In3AlO6(11-20) surface (R-3, #148), outermost layer a half-occupied layer of O, subsurface O and 2 In, from the bulk band edges by HSE06 → electron affinity (EA) 3.97 eV
AgIn5Te8(103) surface (P-42m, #111), outermost layer 2 Te, subsurface In, from the bulk band edges by r2SCAN+rVV10 → electron affinity (EA) 4.69 eV
La3NbO7(110) surface (C2221, #20), outermost layer O, subsurface 2 O, from the bulk band edges by r2SCAN → electron affinity (EA) 2.35 eV
sodium hydrogen selenate(10-2) surface (P21/c, #14), outermost layer a half-occupied layer of O, subsurface H, from the bulk band edges by r2SCAN → electron affinity (EA) 3.89 eV
C12H6Br2Cu2FeN8(100) surface (C2/c, #15), outermost layer Cu, subsurface C, from the bulk band edges by HSE06 → electron affinity (EA) 3.50 eV
Sr2Co2O5 (Cc), (010) surface, ending in 2 O over O, from the bulk band edges by HSE06 → electron affinity (EA) 3.61 eV
BaVAs2O8(110) surface (P21/c, #14), outermost layer Ba, subsurface O, from the bulk band edges by HSE06 → electron affinity (EA) 2.68 eV
Rb3Sb2Br9(10-12) surface (P-3m1, #164), outermost layer a half-occupied layer of Br, subsurface Sb, from the bulk band edges by r2SCAN+rVV10 → electron affinity (EA) 3.92 eV
manganese metavanadate(100) surface (C2/c, #15), outermost layer O, subsurface O, V and O, from the bulk band edges by HSE06 → electron affinity (EA) 5.92 eV
Ba3MgGeN4(011) surface (Pnna, #52), outermost layer a half-occupied layer of MgN2, subsurface Ba, from the bulk band edges by HSE06 → electron affinity (EA) 0.57 eV
NaCdVO4(110) surface (Cmcm, #63), outermost layer O, subsurface V, Na and 2 O, from the bulk band edges by HSE06 → electron affinity (EA) 3.20 eV
Ge4Te3S(10-1) surface (P2/c, #13), outermost layer Ge4Te3S, subsurface Ge4Te3S, from the bulk band edges by r2SCAN+rVV10 → electron affinity (EA) 3.81 eV